Calculated properties

Formula	Space group	Case	Functional	E_vac − E_F [eV]
L12 VIr3	-	(110) facet, terminated by 2 Ir over VIr	r²SCAN	4.64
Ba4PtCuZn2	P-6m2, No. 187	(0001) facet, terminated by Ba over PtZn	r2SCAN+rVV10	2.58
Ta3W	Cmcm	(110) surface, ending in TaW over 2 Ta	r²SCAN	4.11
Ti2NbBi	P4/mmm	(001) surface, ending in half a plane of Bi over Ti	r²SCAN	4.72
Ag2HgSnTe4	I-42m, No. 121	(110) facet, terminated by Ag2Te2 over HgSnTe2	r2SCAN+rVV10	5.41
TaCr2	P63/mmc, No. 194	(10-11) facet, terminated by half a layer of Ta over 2 Cr	r²SCAN	4.44
Cu2HgSnTe2S2	C2, No. 5	(110) facet, terminated by Hg over Te	r2SCAN+rVV10	4.99
Nd3CuSnS7	P63	(0001) surface, ending in half a plane of S over Cu	r²SCAN	5.26
NaCl-type yttrium monosulphide	-	(110) facet, terminated by YS over YS	r²SCAN	2.68
Cr3Al	Pm-3n, No. 223	(111) facet, terminated by half a layer of Al over 3 Cr	r²SCAN	4.03
T′-type La-326	-	(101) facet, terminated by NiO over O	r²SCAN	3.70
TaNi4Pd	F-43m	(100) surface, ending in 2 Ni over Ta	r²SCAN	4.78
Sn3Se4	R-3m, No. 166	(01-111) facet, terminated by Se over Sn	r2SCAN+rVV10	4.76
Zr6CO	P-31c, No. 163	(10-11) facet, terminated by O over Zr	r²SCAN	3.29
Sc4AgAl3	Pmmm, No. 47	(011) facet, terminated by Ag (out of ScAg) over ScAl	r²SCAN	4.01
Sn4Se3S2	C2/m, No. 12	(20-1) facet, terminated by half a layer of Sn over Se	r2SCAN+rVV10	4.99
Ca5Zn4	C2/m, No. 12	(001) facet, terminated by CaZn over CaZn, CaZn and CaZn	r²SCAN	3.02
antiperovskite MgCo3C	Pm-3m, No. 221	(110) facet, terminated by MgCoC over 2 Co	r²SCAN	3.73
Sc4In3Al	P4/mmm	(100) surface, ending in 4 Sc over In3Al	r²SCAN	3.02
DyAu3Al7	R-3c	(0001) surface, ending in Dy over 3 Al	r²SCAN	3.63
CaLaIr2Ga	Imm2, No. 44	(011) facet, terminated by Ga over Ir and Ca	r²SCAN	3.88
Rh6GaAl5	Cmmm, No. 65	(021) facet, terminated by Rh over Al, Rh, Al, Rh, Al, Rh, Al, Rh and Al	r²SCAN	4.58
Ru2VGa	Fm-3m	(100) surface, ending in VGa over 2 Ru	r²SCAN	3.94
Ba2SnSbSe5	Cmc21, No. 36	(001) facet, terminated by Se over Sb and Se	r2SCAN+rVV10	4.68